Simulation summary

Task: estimate the r2SCAN+rVV10 result for C₁₄H₁₄N₄O₄Zn (#9).
Answer: effective mass of electrons at an angle of 9° to the crystallographic c axis 1.4 mₑ, electron effective mass m* along a direction tilted 9° from the reciprocal axis a* 3.2 mₑ and conduction-band effective mass along b 4.1 mₑ

Q: What does r2SCAN+rVV10 give for AuBiK₂Cl₆ (#1)?
A: The electron effective mass at 14° from the a axis is 0.83 mₑ, the effective mass of electrons at an angle of 17° to the crystallographic c axis is 2.0 mₑ and the effective electron mass at 11° to the b* axis is 2.6 mₑ.

Task: estimate the r2SCAN+rVV10 result for BaSbO₂I (#63).
Answer: electron effective mass along [001] 0.58 mₑ, conduction-band effective mass along b 0.73 mₑ and me*[100] 0.92 mₑ

Task: estimate the DFT (r2SCAN) result for TaSrF₇ (#11).
Answer: electron effective mass along [001] 8.2 mₑ and conduction-band effective mass along b 17 mₑ

Q: What does DFT (r2SCAN) give for BaGe₇N₁₀ (#7)?
A: The effective mass of electrons at an angle of 2° to [101] is 0.27 mₑ, the electron effective mass at 22° from the a axis is 0.28 mₑ and the conduction-band effective mass along b is 0.34 mₑ.

Q: What does r2SCAN+rVV10 give for AgK₅Sb₂ (#166)?
A: The electron mass m* in the basal (ab) plane is 0.24 mₑ and the electron effective mass along [001] is 0.19 mₑ.

Task: estimate the r2SCAN+rVV10 result for AgRbH₂Cl₄ (#23).
Answer: me*[100] 0.44 mₑ, electron effective mass along [001] 0.48 mₑ and conduction-band effective mass along b 0.53 mₑ

Task: estimate the DFT (r2SCAN) result for Ag₂BaSiSeS₃ (#8).
Answer: electron mass 6° off the ab-plane normal 0.21 mₑ, conduction-band effective mass along b 0.22 mₑ and electron effective mass at 6° from the a axis 0.35 mₑ

Q: What does DFT (r2SCAN) give for RaGa2SiS6 (P1)?
A: The effective electron mass at 16° to the b* axis is 0.29 mₑ, the effective mass of electrons at an angle of 19° to the crystallographic c axis is 0.79 mₑ and the electron effective mass m* along a direction tilted 19° from the reciprocal axis a* is 0.94 mₑ.

Q: What does r2SCAN+rVV10 give for Pr4O3I4 (Pmm2)?
A: The conduction-band effective mass along b is 0.79 mₑ, the me*[100] is 0.89 mₑ and the electron effective mass along [001] is 1.2 mₑ.

Q: What does DFT (r2SCAN) give for Ti₂Ca₅N₆ (#15)?
A: The conduction-band effective mass along b is 0.41 mₑ, the electron effective mass at 7° from the a axis is 1.3 mₑ and the electron mass 7° off the ab-plane normal is 1.9 mₑ.

Task: estimate the DFT (r2SCAN) result for OsNa₅O₄N (#63).
Answer: me*[100] 1.7 mₑ, conduction-band effective mass along b 3.0 mₑ and electron effective mass along [001] 3.1 mₑ

Task: estimate the r2SCAN+rVV10 result for C₁₀H₂₀CdN₁₀O₁₀ (#2).
Answer: me*[100] 8.3 mₑ and effective electron mass at 18° to the b* axis 30 mₑ

Task: estimate the r2SCAN+rVV10 result for C14H14BrNO4 (P21).
Answer: conduction-band effective mass along b 9.6 mₑ

Task: estimate the r2SCAN+U result for GaNi₃Li₂O₈ (#12).
Answer: electron effective mass m* along a direction tilted 13° from the reciprocal axis a* 0.88 mₑ, conduction-band effective mass along b 0.99 mₑ and effective mass of electrons at an angle of 13° to the crystallographic c axis 1.0 mₑ

Q: What does r2SCAN+U give for Al₆MnSi₄O₁₉ (#11)?
A: The conduction-band effective mass along b is 8.9 mₑ.

Q: What does r2SCAN+U give for Fe(TeO3)F (P21/c)?
A: The me*[100] is 5.3 mₑ and the conduction-band effective mass along b is 37 mₑ.

Task: estimate the r2SCAN+U result for CaNiMnO(PO4)2 (Pnma).
Answer: conduction-band effective mass along b 0.33 mₑ, me*[100] 8.8 mₑ and electron effective mass along [001] 15 mₑ

Task: estimate the DFT (r2SCAN) result for Pb₂SrRb₃F₉ (#164).
Answer: electron mass m* in the basal (ab) plane 0.84 mₑ and electron effective mass along [001] 1.4 mₑ

Q: What does DFT (r2SCAN) give for BaSrGa4O8 (P-31m)?
A: The electron mass m* in the basal (ab) plane is 0.36 mₑ and the electron effective mass along [001] is 0.39 mₑ.

Q: What does DFT (r2SCAN) give for V₂Ba₅O₄S₈ (#64)?
A: The me*[100] is 2.6 mₑ, the conduction-band effective mass along b is 4.2 mₑ and the electron effective mass along [001] is 7.7 mₑ.

Task: estimate the DFT (r2SCAN) result for AcCO (C2/m).
Answer: me*[100] 0.73 mₑ, conduction-band effective mass along b 5.9 mₑ and effective electron mass along c* 20 mₑ

Q: What does r2SCAN+rVV10 give for C₄H₁₄MoN₂S₄ (#2)?
A: The effective mass of electrons at an angle of 15° to [10−1] is 3.7 mₑ, the effective mass of electrons at an angle of 6° to [101] is 6.0 mₑ and the electron effective mass perpendicular to the ac plane is 43 mₑ.

Task: estimate the r2SCAN+rVV10 result for C₃₀H₃₀N₈O₆ (#2).
Answer: electron effective mass at 9° from the a axis 5.0 mₑ and conduction-band effective mass along b 9.4 mₑ